Calculated properties

1. TlSrGeCl5 in C2/c: r²SCAN+rVV10 shortest Ge–Cl bond length 2.36 Å, shortest Sr–Cl bond length 2.81 Å, shortest Tl–Cl bond length 3.00 Å
2. Hf₂Ga₂Al₃ in C2/m, monoclinic: r2SCAN smallest gallium–gallium separation d_min 2.42 Å, shortest Ga–Al bond length 2.56 Å, shortest Hf–Ga bond length 2.74 Å
3. Cu₄Au₃Zn in Immm, orthorhombic: r2SCAN smallest copper–copper separation d_min 2.54 Å, shortest Cu–Au bond length 2.64 Å, shortest Au–Zn bond length 2.67 Å
4. V2CrPt8 in C2/m: r2SCAN shortest V–Pt bond length 2.64 Å, shortest Cr–Pt bond length 2.73 Å
5. TaOI2Cl in C2/m: r²SCAN+rVV10 shortest Ta–O bond length 1.93 Å, shortest Ta–Cl bond length 2.29 Å, shortest Ta–I bond length 2.65 Å
6. SrCaNI in R3m, rhombohedral: r²SCAN+rVV10 shortest Ca–N bond length 2.53 Å, shortest Sr–N bond length 2.61 Å, shortest Ca–I bond length 3.28 Å
7. NaH₂I₃ in Cmc2₁, orthorhombic: r²SCAN+rVV10 shortest H–I bond length 1.64 Å, shortest Na–I bond length 3.07 Å
8. Mg₅Ag in Cm, monoclinic: r2SCAN shortest Mg–Ag bond length 2.91 Å, smallest magnesium–magnesium separation d_min 2.98 Å
9. D03 YMg₃: r2SCAN smallest magnesium–magnesium separation d_min 3.17 Å, shortest Y–Mg bond length 3.17 Å
10. BSF in Amm2: r²SCAN+rVV10 shortest B–F bond length 1.31 Å, shortest B–S bond length 1.82 Å
11. Sc₃FeAl₃Sn₂ in P6̄2m, hexagonal: r2SCAN shortest Fe–Al bond length 2.56 Å, shortest Sc–Fe bond length 2.67 Å, shortest Al–Sn bond length 2.81 Å
12. Ta₆Fe₅Rh in Immm, orthorhombic: r2SCAN shortest Ta–Fe bond length 2.63 Å, shortest Ta–Rh bond length 2.70 Å